Formula; Space group; Case; Method; Remark; Result
baddeleyite-type HfO2; -; complex formed by a lanthanum substitutional on hafnium and a niobium substitutional on hafnium, charge +2, spin 1, about C1 symmetry, nucleus: Hf with 7 O at 2.02 to 2.51 Å, 6.39 Å from the atom with the most spin; HSE06 hybrid DFT; -; "net spin on the atom (in its Voronoi cell) -0.014 electrons; net s spin on the atom (in its PAW sphere) -0.001 electrons; net p spin on the atom (in its PAW sphere) -0.001 electrons; net d spin on the atom (in its PAW sphere) -0.013 electrons"
interstitial N at the asymmetric 52.2° grain boundary (3 -4 0)/(2 -11 10) (Σ75) in bcc Mo; -; site ranked 104 of 147 from the most stable by a learned potential, 0.67 solute atoms per nm²; r2SCAN + Landauer transport; this method missed its lab check on pure metals' clean boundaries; "specific resistance added to the clean boundary's 0.068 fΩ m²; specific resistance 1.01 fΩ m²; mean electron reflection probability (incident from the (3 -4 0) grain) 54.7 %; mean electron reflection probability (incident from the (2 -11 10) grain) 54.0 %; Landauer conductance per area 0.5372 ×10¹⁵ S/m²"
silanol-terminated SiO2 (α-cristobalite, (101) face) with 4.9 single ≡Si–OH sites per nm²; -; "C atom (in C8H19HfN2O2; bonded to 3 H and C; C-C 1.49 Å) of the adsorbed product of the step O-Hf(NEtMe)3* + AcOH → O-Hf(NEtMe)2(OAc)* + HNEtMe (earlier: Hf(NEtMe)4 binds at O-H and loses NEtMe as HNEtMe), coverage = 0.61/nm2"; HSE06 ΔSCF on r2SCAN+rVV10 geometries; "not checked against measurements; the product may have lower forms"; core-level C 1s binding-energy shift (relative to C bonded to 3 H and C in gaseous AcOH) -0.43 eV
HF on Si-terminated HfSi(210) (b < c < a setting); -; -; optB88-vdW//rev-vdW-DF2; the same calculation in rev-vdW-DF2 missed its lab check; adsorption energy (negative if bound) -0.65 eV
Mn at the coincidence interface of Rh(111) with N-terminated wurtzite AlN(000-1); -; one solute atom per 0.75 nm², matched at 4:3 surface cells, rotated by 30°, AlN strained by -0.1% and -0.1%; r2SCAN meta-GGA; "not checked against measurements; an idealized interface, with no sites tried inside the AlN"; segregation energy from a substitutional site in bulk Rh (negative if bound) (most stable site) -0.59 eV
entrance-channel complex of the gas-phase MoI4 + H2O2 → Mo(OOH)I3 + HI protolysis; -; spin triplet; PBE0-D3(BJ)//ωB97X-D3(BJ); not checked against measurements; enthalpy at 298 K relative to the separated reactants -44.2 kJ/mol
clean monoclinic ZrO2(-111) slab; -; "Cl atom (bonded to Mo; Cl-Mo 2.28 Å) of intact adsorbed MoOCl4, coverage = 0.75/nm2"; HSE06 ΔSCF on r2SCAN+rVV10 geometries; "not checked against measurements; partly dissociated, with a bond stretched by over 18%"; core-level Cl 2p3/2 binding-energy shift (relative to Cl bonded to Mo in gaseous MoOCl4) -1.67 eV
C; Fd-3m, no. 227; cobalt replacing carbon at the Shockley partial of 30° character, Burgers vector 1/6⟨112⟩, line along ⟨110⟩, glide plane (111), core structure: glide set, with its core atoms paired along the line, one defect per 10.1 Å of line; HSE06 on r2SCAN geometries; the same calculation in r2SCAN missed its lab check in Si; "binding energy to the dislocation (positive if they attract, Fermi level 0.07 eV above the valence band) 1.51 eV; binding energy to the dislocation (positive if they attract, Fermi level 5.13 eV above the valence band) 3.08 eV"
unsaturated bond on a Ge atom bonded to three other Ge atoms, close to the interface of GeO2 on Ge(111); -; Ge side of interface 2, d = 0.8 Å; HSE06 hybrid DFT; "one site in one model; shallow levels aren't counted"; "stable charge with the Fermi level at the VBM of Ge 0.00 e; stable charge with the Fermi level at the CBM of Ge -1 e"
3C polytype of SiC (F-43m) with thallium substituting for 6.25% of the silicon at a dopant density of 3.0×10²¹ cm⁻³; -; non-SOC calculation, ordered array of neutral impurities, host at its undoped r2SCAN lattice constants; TASK on r2SCAN geometries; "not checked against measurements; its carriers are neither clearly free nor bound"; "shift of the conduction band edge on doping (aligned at the host's cores) 0.341 eV; spectral weight kept by the conduction band edge 88 %; share of the conduction band edge on Tl 6.4 %"
decomposition of surface-bound Rh(CH2CHCH2)3 to surface-bound Rh(CH2CHCH2)2(CH2CHCH) and H on Rh(111) with 1.9 coadsorbed CH2CHCH2 per nm²; -; lateral cell area: 1.57 nm²; harmonic transition-state theory on optB88-vdW//rev-vdW-DF2; "the same calculation in rev-vdW-DF2 missed its lab check on clean surfaces' barriers; the barrier may be far too high, as the path may not begin at the reactant's lowest pose; any barrier to entering the layer is left out; may be too fast, as any rise to the separated fragments isn't counted"; log10 of the reaction probability per collision from the gas (300 °C, if the layer doesn't block it) 0.0
gas-phase proton-transfer reaction WBr5 + N2H4 → W(NH2NH)Br4 + HBr; -; -; transition-state theory with Eckart tunneling on PBE0-D3(BJ)//ωB97X-D3(BJ); "the same calculation in ωB97M-V missed its lab check on rates; overstated, as the saddle lies below the reactants; strong spin-orbit coupling is left out"; "log10 of the rate constant in cm³ molecule⁻¹ s⁻¹ (100 °C, high-pressure limit) -11.9; log10 of the rate constant in cm³ molecule⁻¹ s⁻¹ (200 °C, high-pressure limit) -12.6; log10 of the rate constant in cm³ molecule⁻¹ s⁻¹ (300 °C, high-pressure limit) -13.0; log10 of the rate constant in cm³ molecule⁻¹ s⁻¹ (400 °C, high-pressure limit) -13.2"
layered hexagonal AlN co-doped with 8.33 cat% Zn and 8.33 cat% Zr, held flat; -; epitaxial constraint: wurtzite-phase (0001), biaxial strain +1%, single quasirandom configuration, Al40Zn4Zr4N48; DFT-LDA; not checked against measurements; energy relative to the wurtzite film 261.0 meV per formula unit
gaseous RhCp(NCMe)⁺; -; doublet, rearranged, cation of: (acetonitrile)(cyclopentadienyl)rhodium; ωB97X-D3(BJ); -; zero-point energy 3.597 eV
an O vacancy near the interface of orthorhombic HfO2(100) on amorphous Al2O3; -; 5.8 Å into the orthorhombic HfO2 from interface 2, at a site bonded to 3 Hf; HSE06 hybrid DFT; "one site in one model; a metastable level; this method missed its lab check; includes rebonding"; "vertical level above valence band of orthorhombic HfO2 (charge -1 to -2) 6.17 eV; relaxation energy after the vertical transition (charge -1 to -2) 0.82 eV; vertical level above valence band of orthorhombic HfO2 (charge -2 to -1) 4.43 eV; relaxation energy after the vertical transition (charge -2 to -1) 0.92 eV; mass-weighted displacement ΔQ between the charge states (-1/-2) 6.0 amu^½ Å"
Ir; Fm-3m; free-standing 3.95 nm thick (110) film, 29 atomic layers, 300 K, current along [1-10], by projection on atomic spheres; r2SCAN meta-GGA; a lower magnetic state may have been missed; "share of the ballistic conductance (layer 7 from the top) 3.4 %; share of the ballistic conductance (layer 8 from the top) 3.3 %; share of the ballistic conductance (layer 9 from the top) 3.3 %; share of the ballistic conductance (layer 10 from the top) 3.5 %; share of the ballistic conductance (layer 11 from the top) 3.3 %; share of the ballistic conductance (layer 12 from the top) 3.4 %"
In-Ga-Zn oxide (amorphous, 2:1:3 metal atomic ratio); -; "Zn atom (bonded to 5 O; 3.41 Å from the defect) at an O vacancy (charge 0; the missing O was bonded to 1 In, 1 Ga and 2 Zn; nearest metals Zn at 1.6 Å, Zn at 1.6 Å, In at 2.0 Å, Ga at 2.3 Å and Zn at 3.3 Å)"; LAK on r2SCAN geometries; "such values missed their lab check; a learned potential made the glass"; quadrupole coupling C_Q of ⁶⁷Zn -20.8 MHz
Ge(111) with one Br on each top Ge atom; -; etch step (*Ge)3GeBr + H2O(g) → (*Ge)2GeBr(OH) + *GeH (H2O breaking the Ge-Ge back bond), A = 1.25 nm² per surface cell; r2SCAN+rVV10; -; "zero-point correction to the activation barrier (from the adsorbed state) -0.10 eV; zero-point correction to the transition-state energy (relative to the separated reactants) -0.06 eV; zero-point correction to the adsorption energy before reaction 0.04 eV; zero-point correction to the reaction energy (from the separated reactants to the product) -0.01 eV"
SiH3SiH2 adsorbed on the mixed nickel/silicon-terminated (111) face of NiSi already covered with 2.6 PF3 species per square nanometer; -; lateral cell area: 1.16 nm²; optB88-vdW//rev-vdW-DF2; the same calculation in rev-vdW-DF2 missed its lab check on clean surfaces; "formation energy (against SiH4(g) and H2(g)) -0.83 eV; change in adsorption energy from the clean surface (positive if weaker) 0.18 eV"
amorphous Ga-Zn-O with Ga:Zn = 5:1; -; "O atom (neighbours Ga at 1.89 Å (which has 5 O), Ga at 2.00 Å (5 O), Zn at 2.06 Å (5 O), Ga at 2.07 Å (5 O); 3.49 Å from the defect) at interstitial H (charge -1; as H on metal; nearest metals Ga at 1.6 Å, Ga at 2.7 Å, Ga at 3.2 Å, Ga at 3.2 Å and Zn at 3.4 Å)"; HSE06 ΔSCF on r2SCAN geometries; "not checked against measurements; a learned potential made the glass; usually not the lowest form at this charge; includes a lasting rearrangement of the glass; without the cell's charged background, about 0.2 eV higher per unit of positive charge"; core-level O 1s binding-energy shift (relative to its element's mean in the defect-free film) -0.75 eV
wurtzite AlN(0001) thin-film capacitor with its top and bottom Pt(111) electrodes shorted together; -; 8 cation planes thick, fcc Pt strained to fit the film, single domain, with 1/3 F added for each outermost cation at its top interface, polarized away from the top interface, at the interface that the polarization points away from; r2SCAN+rVV10; "not checked against measurements; an interface reacted"; "distance from the film's outermost cations to the electrode's first plane 3.27 Å; buckling of the electrode's first plane 0.93 Å; Bader charge of the nearer half of the electrode 2.39 e/nm²; mean Bader charge of the film's outermost F -0.96 e; mean Bader charge of the film's outermost N -1.73 e; greatest height of the film's F beyond its outermost cations 0.24 Å"
4H-SiC; -; complex formed by a carbon-on-silicon antisite and an oxygen substitutional on carbon, 4H polytype, charge +1, Cs symmetry, local vibrational mode: the highest of 3, mostly of atoms other than the defect's C and O, in a phonon gap; PBEsol at r2SCAN's lattice; its lab check passed, but had no case like this; harmonic wavenumber 707 cm-1
wurtzite GaN; P63mc; Cd on Ga's site next to Mg on Ga's site, in its lowest form at each charge; HSE06 hybrid DFT; "the pair may not be bound; not checked against measurements"; "lowest principal value of the elastic dipole (positive if it expands the crystal) (charge -2, Fermi level at the valence band top) 14.1 eV; middle principal value of the elastic dipole (positive if it expands the crystal) (charge -2, Fermi level at the valence band top) 14.3 eV; highest principal value of the elastic dipole (positive if it expands the crystal) (charge -2, Fermi level at the valence band top) 16.8 eV"
single interstitial In atom in a-Al2O3; -; total charge +1, sample mean over the set of cells; r2SCAN meta-GGA; "not checked against measurements; a learned potential made the glass; a lower path may be missing"; barrier to migrate 10 Å from its lowest site 3.70 eV